SrP2O6 in C2/m was studied in PBEsol+U, where its hole effective mass (harmonic mean over directions) equals 2.570 m_e.